First-principles data

Compound & Space group & Case & Theory & Remark & top zone-centre optical mode [cm^-1] \\
\hline
GeSe$_2$O$_6$ & P2$_1$/c & +1% (100) biaxial strain, out-of-plane dimension fixed & r2SCAN meta-GGA & without LO-TO splitting & 857 \\
bismuth(III) fluoride & Cmcm & - & PBEsol+D3(BJ) & without LO-TO splitting & 429 \\
Cu2SrSiTe4 & I222 & - & r2SCAN meta-GGA & without LO-TO splitting & 348 \\
LiCsTe & Pnma & - & r2SCAN meta-GGA & without LO-TO splitting & 375 \\
CaLaPdAu & Amm2 & - & MACE-MPA-0 (machine-learned potential) & without LO-TO splitting & 154 \\
Pb2CdS3 & Immm & - & SevenNet-l3i5 (machine-learned potential) & without LO-TO splitting & 217 \\
Mn$_2$B$_2$Si & Cmmm & - & PET-OMat-S (machine-learned potential) & without LO-TO splitting & 854 \\
Co$_4$IrSc & F$\bar{4}$3m & - & SevenNet-l3i5 (machine-learned potential) & without LO-TO splitting & 374 \\
TiZrPtS6 & P3m1 & - & r²SCAN+D3(BJ) & without LO-TO splitting & 375 \\
PbCo$_2$Sc & Fm$\bar{3}$m & - & r2SCAN meta-GGA & without LO-TO splitting & 239 \\
BiNaK$_2$ & P6$_3$/mmc & -3% (0001) biaxial strain & HSE06 hybrid DFT & without LO-TO splitting & 165 \\
yttrium oxide fluoride & P4/nmm & - & MACE-MPA-0 (machine-learned potential) & without LO-TO splitting & 544 \\